Calculated properties

crystal	functional	energy of the triplet above the ground state [eV]
C_B(0,-1) C_B(1,-1) C_B(1,1) C_N(0,-2) C_N(0,0) C_N(1,0) defect in hBN	ΔSCF with r²SCAN	1.44